Simulation summary

## hydroxylated monoclinic HfO2(-111) surface with terminal and bridging OH densities of 2.3 and 2.3 nm⁻², respectively, reaction O-Hf(NEtMe)3* + O3 → O-Hf(NEtMe)2(NMeCHMe-OOOH)* (oxidant's insertion; following O-H* + Hf(NEtMe)4 → O-Hf(NEtMe)3* + HNEtMe; the grafted Hf is bonded to two O of the surface), cell cross-section 1.31 nm² parallel to the surface
transition-state theory on rev-vdW-DF2//r²SCAN+rVV10 results
remark: not checked against measurements; a barrierless path may exist; a higher saddle may lie on the way; a lower path may exist; a spin crossing wasn't calculated; one determinant describes ozone poorly
log10 k_int (k_int in s⁻¹, from an intermediate) at 100 °C: 2.2
log10 k_int (k_int in s⁻¹, from an intermediate) at 200 °C: 4.3
log10 k_int (k_int in s⁻¹, from an intermediate) at 300 °C: 5.7
log10 k_int (k_int in s⁻¹, from an intermediate) at 400 °C: 6.7

## adsorbate-free Si(001)-2×1 with one P atom on the nearest crystallographically similar top site not bonded to the site, reaction GeH4(g) → GeH3* + H* (dissociative adsorption) at the two atoms of one dimer (bare Si and bare Si), cell cross-section 2.36 nm² parallel to the surface
transition-state theory on HSE06-D3(BJ)//r²SCAN+rVV10 results
remark: r2SCAN+rVV10 missed its lab check on barriers
log10(k/s⁻¹) from the adsorbed state at 800 °C: 10.8
log10(k/s⁻¹) from the adsorbed state at 1000 °C: 11.0

## otherwise uncovered silicon (001) surface with 2×1 periodicity, reaction SiH2CH3* → SiH(CH3)* + H* (decomposition of an adsorbed fragment; the group's H moves to a surface Si atom that is bonded to its site, and its Si atom bonds to a surface Si atom that is bonded to its site) at neighbouring atoms of two dimers in one row (Si-SiH2CH3 and Si-H), cell cross-section 2.36 nm² parallel to the surface
transition-state theory on HSE06-D3(BJ)//r²SCAN+rVV10 results
remark: r2SCAN+rVV10 missed its lab check on barriers; a bare dimer is flat rather than buckled in some state
base-10 logarithm of the barrier-crossing rate constant in s⁻¹ at 400 °C: 8.0
base-10 logarithm of the barrier-crossing rate constant in s⁻¹ at 600 °C: 9.0
base-10 logarithm of the barrier-crossing rate constant in s⁻¹ at 800 °C: 9.5
base-10 logarithm of the barrier-crossing rate constant in s⁻¹ at 1000 °C: 9.9

## clean 2×1 surface of pseudomorphic Si0.5Ge0.5(001) with the Si in-plane lattice parameter (in-plane strain −2.0%), reaction PH3(g) → PH2* + H* (dissociative adsorption) at the two atoms of one dimer (bare Si and bare Si), cell cross-section 2.36 nm² parallel to the surface
transition-state theory on RPBE//r²SCAN+rVV10 results
remark: r2SCAN+rVV10 missed its lab check on barriers; one random arrangement of the alloy
log10(k/s⁻¹) from the adsorbed state at 800 °C: 9.0
log10(k/s⁻¹) from the adsorbed state at 1000 °C: 9.5

## a-SiO2 with 4.1 Si-CH3 groups/nm², etch step (*O)3Si(CH3) + HF(g) + H2O(g) → (*O)2SiF(CH3) + *OH + H2O(g) (HF breaking the Si-O back bond, with H2O as the proton's relay), initial coordination shell of the reacting Si: 3 O at 1.61, 1.64 and 1.66 Å plus 1 C at 1.84 Å, scissile bond 1.66 Å, supercell area 1.45 nm²
transition-state theory on RPBE//r²SCAN+rVV10 results
remark: r2SCAN+rVV10 missed its lab check on barriers; may include the release of crowding strain; one patch of a glass that a learned potential made; one site of one small amorphous model
log10(k/s⁻¹) for barrier crossing from the adsorbed state at 25 °C: -10.1
log10(k/s⁻¹) for barrier crossing from the adsorbed state at 250 °C: -1.4
log10(k/s⁻¹) for barrier crossing from the adsorbed state at 600 °C: 3.2

## β-Si3N4(0001) with 6.0 OH and 6.0 NH per nm², etch step (*N)2SiF2 + HF(g) + NH3(g) → (*N)SiF3 + *NH + NH3(g) (HF breaking the Si-N back bond, with NH3 as the proton's relay; once the site has reacted with 1 HF; the site also has a dative bond to *NH2), 1.50 nm² cell
transition-state theory on r²SCAN+rVV10 results
remark: this method missed its lab check on barriers; a higher saddle may lie on the way; a lower adsorbed state, with the proton already passed, may exist; a lower path may exist; a proton is already shared or passed in the adsorbed state; the saddle covers only a later part of the step; the surface is metastable, as it has a lower form
log10(k/s⁻¹) for barrier crossing from the adsorbed state at 25 °C: -16.4
log10(k/s⁻¹) for barrier crossing from the adsorbed state at 250 °C: -3.9
log10(k/s⁻¹) for barrier crossing from the adsorbed state at 600 °C: 2.8

## otherwise clean Si(001)-2×1, with one Ga atom as the first atom's partner in its dimer, reaction Cl* + H* → HCl(g) (recombinative desorption) at neighbouring atoms of two dimers in one row (Si-Cl and Si-H), 2.36 nm² cell
transition-state theory on RPBE//r²SCAN+rVV10 results
remark: r2SCAN+rVV10 missed its lab check on barriers; the products lie above the transition state
base-10 logarithm of the barrier-crossing rate constant in s⁻¹ at 400 °C: -4.2
base-10 logarithm of the barrier-crossing rate constant in s⁻¹ at 600 °C: -0.1
base-10 logarithm of the barrier-crossing rate constant in s⁻¹ at 800 °C: 2.5
base-10 logarithm of the barrier-crossing rate constant in s⁻¹ at 1000 °C: 4.3

## Co(0001) with 1.2×10¹⁴ I/cm² on its terrace, etch step *Co + *I → CoI(g) (the Co is an adatom, and takes I from the terrace), simulation cell with a 0.84 nm² cross-section parallel to the surface
transition-state theory on RPBE//r²SCAN+rVV10 results
remark: not checked against measurements; a higher saddle may lie on the way; the products lie above the transition state
log10 of the first-order rate constant k (s⁻¹) for crossing the barrier at 25 °C: 10.4
log10 of the first-order rate constant k (s⁻¹) for crossing the barrier at 250 °C: 11.3
log10 of the first-order rate constant k (s⁻¹) for crossing the barrier at 600 °C: 11.8

## otherwise H-terminated 4H-SiC(0001), reaction SiH3* → SiH2* + H* (decomposition of an adsorbed fragment; the group's H moves to a surface Si atom that is two bonds from its site) at two neighbouring top atoms (Si-SiH3 and bare Si), cell cross-section 0.98 nm² parallel to the surface
transition-state theory on r²SCAN+rVV10 results
remark: this method missed its lab check on barriers
base-10 logarithm of the barrier-crossing rate constant in s⁻¹ at 1100 °C: 11.4
base-10 logarithm of the barrier-crossing rate constant in s⁻¹ at 1350 °C: 11.7
base-10 logarithm of the barrier-crossing rate constant in s⁻¹ at 1600 °C: 11.8

## clean (10-10) surface of AlN, reaction Zn (adatom) + Al (top layer) → Zn (top layer) + Al (adatom) (an adatom's exchange into the top layer), cell cross-section 1.23 nm² parallel to the surface
transition-state theory on HSE06-D3(BJ)//r²SCAN+rVV10 results
remark: not checked against measurements
base-10 logarithm of the barrier-crossing rate constant in s⁻¹ at 1100 °C: 4.5
base-10 logarithm of the barrier-crossing rate constant in s⁻¹ at 1350 °C: 5.8
base-10 logarithm of the barrier-crossing rate constant in s⁻¹ at 1600 °C: 6.8

## Mo(110) with 8.0×10¹⁴ O/cm² on its terrace, etch step *MoO + *O → MoO2(g) (the Mo is an adatom, and takes O from the terrace), simulation cell with a 1.12 nm² cross-section parallel to the surface
transition-state theory on rev-vdW-DF2//r²SCAN+rVV10 results
remark: not checked against measurements; the products lie above the transition state
log10 of the rate constant for crossing the barrier from the initial state, in s⁻¹, at 25 °C: 4.4
log10 of the rate constant for crossing the barrier from the initial state, in s⁻¹, at 250 °C: 8.2
log10 of the rate constant for crossing the barrier from the initial state, in s⁻¹, at 600 °C: 10.3

## hydroxylated wurtzite ZnO(10-10), with 3.0 terminal OH, 3.0 bridging OH and 3.0 H2O per nm², reaction O-H* + TiCl4 → O-TiCl3* + HCl (first ligand exchange), cell cross-section 1.34 nm² parallel to the surface
transition-state theory on ωB97M-V//r²SCAN+rVV10 results
remark: r2SCAN+rVV10 missed its lab check on barriers; a lower path may exist; other bonds change too
log10(k/s⁻¹) from the adsorbed state at 100 °C: 0.7
log10(k/s⁻¹) from the adsorbed state at 200 °C: 3.3
log10(k/s⁻¹) from the adsorbed state at 300 °C: 5.0
log10(k/s⁻¹) from the adsorbed state at 400 °C: 6.2

## hydroxylated β-Ga2O3(010), with 5.8 terminal OH and 5.8 bridging OH per nm², reaction O-H* + InEt3 → O-InEt2* + C2H6 (first ligand exchange), 1.37 nm² cell
transition-state theory on r²SCAN+rVV10 results
remark: this method missed its lab check on barriers
log10(k/s⁻¹) from the adsorbed state at 100 °C: 6.6
log10(k/s⁻¹) from the adsorbed state at 200 °C: 7.8
log10(k/s⁻¹) from the adsorbed state at 300 °C: 8.5
log10(k/s⁻¹) from the adsorbed state at 400 °C: 9.1

## H-covered Si(001)-2×1 doped with a single Sn atom at the first atom's dimer-partner site, reaction H* + H* → H2(g) (recombinative desorption) at neighbouring atoms of two dimers in one row (Si-H and Si-H), cell cross-section 2.36 nm² parallel to the surface
transition-state theory on RPBE//r²SCAN+rVV10 results
remark: r2SCAN+rVV10 missed its lab check on barriers
base-10 logarithm of the barrier-crossing rate constant in s⁻¹ at 400 °C: -1.6
base-10 logarithm of the barrier-crossing rate constant in s⁻¹ at 600 °C: 2.0
base-10 logarithm of the barrier-crossing rate constant in s⁻¹ at 800 °C: 4.3
base-10 logarithm of the barrier-crossing rate constant in s⁻¹ at 1000 °C: 5.9

## bare GaN(10-10), reaction HfCl4 → HfCl3* + Cl* (dissociative adsorption), 0.99 nm² cell
transition-state theory on RPBE//r²SCAN+rVV10 results
remark: r2SCAN+rVV10 missed its lab check on barriers
log10(k/s⁻¹) from the adsorbed state at 100 °C: 11.8
log10(k/s⁻¹) from the adsorbed state at 200 °C: 12.1

## clean 2×1 surface of pseudomorphic Si0.75Ge0.25(001) with the Si in-plane lattice parameter (in-plane strain −1.0%), reaction PH3(g) → PH2* + H* (dissociative adsorption; PH2 goes to the Si atom and H to the Ge atom) at the two atoms of one dimer (bare Si and bare Ge), cell cross-section 2.36 nm² parallel to the surface
transition-state theory on RPBE//r²SCAN+rVV10 results
remark: r2SCAN+rVV10 missed its lab check on barriers; one random arrangement of the alloy
log10(k/s⁻¹) from the adsorbed state at 800 °C: 8.9
log10(k/s⁻¹) from the adsorbed state at 1000 °C: 9.5